First-principles data

A C atom (in C5H7CuO2; bonded to O and 2 C; one of 2 alike) of the adsorbed product of the step Si-H* + Cu(acac)2 → Si-Cu(acac)* + Hacac on H–Si(100)(2×1) with one Si–H bond per dimer atom (coverage 0.85 per nm²) was studied in HSE06 ΔSCF on r2SCAN+rVV10 geometries (remark: not checked against measurements; the product may have lower forms; less sure, as electrons probably drifted into a level that the hole pulls down), where its carbon 1s core-electron binding energy shift (ΔCEBE) from C bonded to 4 H in gaseous CH4 equals 0.42 eV.
The Zn_N defect in hexagonal niobium nitride NbN (P-6m2) (rich limits set by the pure elements or spontaneous vacancies, ignoring other compounds) was studied in r2SCAN (remark: not checked against measurements), where its dissolution energy of Zn from bulk Zn (Nb-rich) equals 6.15 eV and its dissolution energy of Zn from bulk Zn (N-rich) equals 8.81 eV.
Within r2SCAN, vacancy-mediated migration of Co in orthorhombic iridium silicide IrSi (Pnma) (on Si's site, paired with a vacancy of Si, axes b < a < c) (remark: not checked against measurements; an upper bound; activation energies built on it missed their lab check) is found to have a diffusion barrier along [010] of 0.82 eV, an upper limit on the migration energy for diffusion in all three dimensions of 1.68 eV and an energy of the highest solute–vacancy exchange transition state above the lowest-energy solute–vacancy pair of 0.38 eV.
a threefold-coordinated Si atom with one dangling bond and three Si neighbours, near the interface between SiO2 and Si(001) (0.7 Å into the Si from interface 2, total charge 0, reaction: Si-F + H2O → Si-OH + HF) was studied in r2SCAN (remark: one path at one site in one model; not checked against measurements), where its forward barrier height equals 1.14 eV, its reverse barrier equals 0.89 eV and its total-energy change from initial to final state equals 0.25 eV.
Within r2SCAN, H at an interstitial site in amorphous In-Al-Zn oxide (In:Al:Zn = 3:1:2 at. ratio) (mean over samples) (remark: a learned potential made the glass; not checked against measurements; the RPA puts such levels lower in energy) is found to have a (+1/-1) transition level below the conduction band minimum (most stable site for each charge state, hydride only for charge -1) of -1.06 eV.
Within r2SCAN+rVV10, a free-standing (001) film of 6 cation layers cut from tetragonal (P42/nmc) HfO2 (indexed on a 3.6 × 3.6 × 5.2 Å cell, with 1 NH3 taken up on each face per 25 Å² cell) (remark: not checked against measurements; the film left that phase as it relaxed, and what it became depends on the search) is found to have a mean surface M–(μ_4-O) bond distance of 2.21 Å and a mean net Bader charge of surface O coordinated to 4 metal atoms of -1.35 e.
The band of the symmetric Hf-N stretch of N bonded to two C and Hf (mixed with the rock of CH3 bonded to N; symmetric N-C stretch of CH3 bonded to N; one mode per cell) at the reacting site after the step Ge-H* + Hf(NMe2)4 → Ge-Hf(NMe2)3* + HNMe2 on hydrogen-terminated germanium (100)-(2×1) with one hydrogen atom at each end of every dimer (1.3 nm² cell) was studied in PBEsol (remark: the product may have lower forms), where its harmonic vibrational wavenumber ν̃ equals 524 cm-1.
Y-substituted GaN (P63mc, Ga-site dopant fraction 1.39%, dopant density 6.1×10²⁰ cm⁻³) (periodic array of neutral dopants, at the undoped r2SCAN lattice, no spin-orbit coupling) was studied in r2SCAN (remark: not checked against measurements), where its impurity scattering potential for electrons (rms matrix element times cell volume) at q = 0.40 Å⁻¹ and 0.65 eV from the conduction band edge equals 25 eV Å³.
Within r2SCAN, interstitial O at the interface between SiO2 and Si0.75Ge0.25(001) strained to the Si lattice (2.5 Å into the Si0.75Ge0.25 from interface 1, bonded to 2 Si at charge 0) (remark: one site in one model; shallow levels aren't counted) is found to have a stable charge state for EF from EV to EC in Si0.75Ge0.25 of 0.00 e.
Ta at the fcc Cu Σ7(111) twist grain boundary (one solute atom per 1.16 nm²) was studied in PBEsol (remark: only its sign in r2SCAN was checked against measurements), where its change in ideal work of separation per segregant atom, Rice-Wang thermodynamic model, segregant at its most favourable site on either fracture surface (negative if embrittling) equals 0.08 eV.
the reaction Ta((CH3)3CN)(N(CH3)2)3(NH)* → Ta((CH3)3CN)(N(CH3)2)2(NH)* + N(CH3)2* on N-terminated ε-TaN(10-11) was studied in rev-vdW-DF2 (remark: this method missed its lab check), where its Ea from the adsorbed reactant equals 0.72 eV.
the gas-phase ion-pair formation e⁻ + TaF5(NH3) → TaF5⁻ + NH3⁺ + e⁻ was studied in CCSD(T)//ωB97X-D3(BJ) (remark: not checked against measurements), where its 0 K thermochemical threshold energy equals 10.31 eV.
An O atom (bonded to 2 Al at 1.72 to 1.73 Å and 1 In at 2.24 Å; 2.9 Å from the defect's centre; 0.6 Å into the amorphous In3GaZn2O8 from the interface) at an O vacancy (charge 0; 1.2 Å into the amorphous Al2O3 from the interface) in a stack of a-Al2O3/a-In3GaZn2O8 stack was studied in HSE06 ΔSCF (remark: atoms' shifts narrowly missed their lab check; one small model of the interface), where its core-level shift (CLS) of O 1s from its mean binding energy inside the pristine (defect-free) amorphous In3GaZn2O8 equals 0.02 eV.
The band of the Si-N stretch of NH2 bonded to Si (mixed with the motion of the slab's own bonds; the higher in wavenumber of 2 such; 4 modes per cell) at the reacting site before the step N-H* + SiMe3(NMe2) → N-SiMe3* + HNMe2 on a-Si3N4 surface model with NH2 and NH terminations (areal densities of 4.3 and 4.3 nm⁻², respectively) (1.2 nm² cell) was studied in rev-vdW-DF2 (remark: not checked against measurements; one small patch, and a learned potential made the glass), where its IR intensity per cell with the field normal to the surface equals 54 km/mol.
Within ωB97X-D3(BJ), the gas-phase ligand-exchange reaction Pt(CH2CHCH2)2 + Ga(CH3)3 → Pt(CH2CHCH2)(CH3) + Ga(CH2CHCH2)(CH3)2 is found to have an entropy of reaction at 298 K and 1 bar of 46.8 J/(mol K) and a ΔZPE_rxn of -2.8 kJ/mol.
The reaction Ti-O + NH3 → Ti-NH2 + H-O of one molecule with one Ti-O bond in amorphous SrTiO3 (at one 1.77 Å bond picked for a low transition state, with the attacked Ti bonded to 5 O, and the leaving O to 1 Ti and 3 Sr at angles of 91°, 100° and 147° to the bond) was studied in PBE0-D3(BJ) on r2SCAN+rVV10 geometries (remark: a learned potential made the glass; the attacked bond doesn't fully break), where its theoretical zone-center band gap of the transition-state supercell equals 5.53 eV and its theoretical product-state energy gap of the cell at the Gamma point equals 5.62 eV.